We ran r2SCAN+SOC on monoclinic ordered Sn0.875Ge0.125 (space group Cm, monoclinic) (at 6 GPa) and found that its DOS within ~0.2 eV of E_F is 0.044 states/eV per atom.
When Pt2Ge3SeTe4 (space group Imm2) is calculated with HSE, the DOS within ~0.2 eV of E_F is 0.311 states/eV per atom.
When cubic MoHf3C4 (space group Pm-3m, cubic) is calculated with GGA-PBEsol, the DOS within ~0.2 eV of E_F is 0.347 states/eV per atom, the Hill shear modulus is 196.0 GPa, the VRH Young's modulus is 475.5 GPa, the elastic constant C11 is 586.4 GPa, the elastic constant C12 is 120.9 GPa and the elastic constant C44 is 174.7 GPa.
When cubic InMgLi2 (space group Fm-3m, cubic) is calculated with vdW-DF-cx, the DOS within ~0.2 eV of E_F is 0.311 states/eV per atom and the average Fermi velocity is 9.985 10⁵ m/s.
When cubic SnV3N (space group Pm-3m, cubic) is calculated with r²SCAN, the DOS within ~0.2 eV of E_F is 0.976 states/eV per atom, the Hill shear modulus is 84.26 GPa, the VRH Young's modulus is 223.2 GPa, the elastic constant C11 is 351.4 GPa, the elastic constant C12 is 142.8 GPa and the elastic constant C44 is 73.04 GPa.
We ran GGA-PBEsol on tetragonal Ni2ReTi3 (space group P4/mmm, tetragonal) (+3% [100] uniaxial strain) and found that its DOS within ~0.2 eV of E_F is 1.086 states/eV per atom, its strain energy E_s is 6.571 meV atom⁻¹ and its σ_uniaxial (tensile > 0) is 5.015 GPa.
We ran TASK on yuanjiangite (SnAu) (-1.2% biaxial strain parallel to (0001)) and found that its DOS within ~0.2 eV of E_F is 0.295 states/eV per atom and its average Fermi velocity is 12.95 10⁵ m/s.
We ran rVV10 on cubic Laves phase Ni2La and found that its DOS within ~0.2 eV of E_F is 0.588 states/eV per atom.
When cubic GaCuPdIr (space group F-43m, cubic) (+1% biaxial strain parallel to (001)) is calculated with HSEsol+SOC, the DOS within ~0.2 eV of E_F is 0.245 states/eV per atom, the average Fermi velocity is 7.359 10⁵ m/s, the strain energy E_s is 1.774 meV atom⁻¹ and the average in-plane stress (σ_xx + σ_yy)/2 (tensile > 0) is 2.247 GPa.
We ran vdW-DF-cx on rhombohedral GaLiSSe (space group R3m, rhombohedral) and found that its DOS within ~0.2 eV of E_F is 0.107 states/eV per atom.
We ran GGA-PBEsol on orthorhombic SnIn5 (space group Cmmm, orthorhombic) (remark: doubtful) and found that its DOS within ~0.2 eV of E_F is 0.423 states/eV per atom.
When tetragonal BiZn2Pb2SbF2 (space group P4mm, tetragonal) is calculated with r2SCAN+rVV10+SOC, the DOS within ~0.2 eV of E_F is 0.271 states/eV per atom.
We ran HSE12s on hexagonal molybdenum mononitride (space group P63/mmc, hexagonal) (+0.5% [0001] uniaxial strain) and found that its DOS within ~0.2 eV of E_F is 0.269 states/eV per atom, its strain energy E_s is 0.520 meV atom⁻¹ and its σ_uniaxial (tensile > 0) is 3.768 GPa.
We ran GGA-PBEsol on tetragonal GaAu2Zr (space group I4/mmm, tetragonal) and found that its DOS within ~0.2 eV of E_F is 0.442 states/eV per atom, its average Fermi velocity is 6.008 10⁵ m/s, its Hill shear modulus is 25.26 GPa, its VRH Young's modulus is 71.57 GPa, its elastic constant C11 is 167.7 GPa and its elastic constant C12 is 121.5 GPa.
We ran GGA-PBEsol on Mg2Ga (space group P-62m) (on the lattice of Mg2Si) (remark: doubtful) and found that its DOS within ~0.2 eV of E_F is 0.494 states/eV per atom.
When orthorhombic NiRhIrHf (space group Pmmm, orthorhombic) is calculated with LDA, the DOS within ~0.2 eV of E_F is 0.874 states/eV per atom and the average Fermi velocity is 3.616 10⁵ m/s.
We ran r²SCAN on tetragonal PbScMg2 (space group P4/mmm, tetragonal) and found that its DOS within ~0.2 eV of E_F is 0.374 states/eV per atom and its average Fermi velocity is 6.431 10⁵ m/s.
When orthorhombic ordered Si0.5Ge0.125Sn0.375 (space group Pmm2, orthorhombic) is calculated with GGA-PBEsol, the DOS within ~0.2 eV of E_F is 0.048 states/eV per atom, the Hill shear modulus is 38.36 GPa, the VRH Young's modulus is 96.15 GPa, the polycrystalline Poisson's ratio ν (Hill average) is 0.253, the H_V (empirical estimate) is 5.792 GPa and the longitudinal acoustic velocity (polycrystalline average) is 5.109 km/s.
When monoclinic VCu2TeS3 (space group Cm, monoclinic) (+0.75% biaxial strain parallel to (001)) is calculated with rVV10, the DOS within ~0.2 eV of E_F is 0.593 states/eV per atom, the strain energy E_s is 0.605 meV atom⁻¹ and the average in-plane stress (σ_xx + σ_yy)/2 (tensile > 0) is 0.577 GPa.
When tetragonal ZnCuZrSc (space group P4mm, tetragonal) (lattice fixed to that of ScZrAuZn) is calculated with TM, the DOS within ~0.2 eV of E_F is 1.235 states/eV per atom and the average Fermi velocity is 1.873 10⁵ m/s.
We ran GGA-PBEsol on cubic Ni3Sb (space group Pm-3m, cubic) and found that its DOS within ~0.2 eV of E_F is 0.885 states/eV per atom and its average Fermi velocity is 2.762 10⁵ m/s.
When orthorhombic Al7Ag (space group Pmmm, orthorhombic) is calculated with HSE12s, the DOS within ~0.2 eV of E_F is 0.341 states/eV per atom.
We ran GGA-PBEsol on tetragonal Ru5TaSi4 (space group P4/mmm, tetragonal) (-0.75% biaxial strain parallel to (110)) and found that its DOS within ~0.2 eV of E_F is 0.354 states/eV per atom and its average in-plane stress (σ_xx + σ_yy)/2 (tensile > 0) is -3.223 GPa.
When alpha′-InAg3 (space group Pm-3m, cubic) (under +3.38% shear between [001] and [110]) is calculated with r²SCAN, the DOS within ~0.2 eV of E_F is 0.289 states/eV per atom, the average Fermi velocity is 12.62 10⁵ m/s and the shear stress τ is 0.783 GPa.